HLiO6Ta2 (Pmn21) by r2SCAN+rVV10 -> magnetic moment 0.00 Bohr magnetons per atom